Calculated properties

compound & space group & method & bulk elastic modulus [GPa] \\
\hline
BaSrO2 & R-3m & r2SCAN meta-GGA & 83 \\
InBi intermetallic & #225 & r2SCAN+rVV10 & 51 \\
lithium titanium vanadium oxide LiTiVO$_4$ & #74 & r2SCAN+U & 130 \\
mercury beryllium selenide Hg$_3$BeSe$_4$ & #121 & r2SCAN+rVV10 & 59 \\
lutetium iridium germanide Lu$_2$IrGe$_2$ & #12 & r2SCAN meta-GGA & 115 \\
Ge1 O8 Ti3 & #65 & r2SCAN meta-GGA & 239 \\
O3-NaScO$_2$ & - & r2SCAN meta-GGA & 116 \\
cadmium zinc selenide Cd$_2$ZnSe$_3$ & #44 & r2SCAN+rVV10 & 58 \\
barium iron fluoride BaFeF$_4$ & #36 & r2SCAN+U & 59 \\
Cs2ZnTe2 & Ibam & r2SCAN+rVV10 & 18 \\
yttrium iridium silicide YIrSi & #62 & r2SCAN meta-GGA & 152 \\
NaCd2InTe4 & I-42m & r2SCAN+rVV10 & 34 \\
As1 P4 Th5 & #71 & r2SCAN meta-GGA & 114 \\
Cs1 O1 P1 S2 & #52 & r2SCAN+rVV10 & 19 \\
Fe$_2$Co intermetallic & #139 & r2SCAN meta-GGA & 196 \\
As3 N1 Sn2 Zn2 & #5 & r2SCAN meta-GGA & 75 \\